DFT results

formula, symmetry, functional, magnetic moment [μB/atom]
copper niobium telluride (CuNbTe2), No. 186, rev-vdW-DF2, 0.0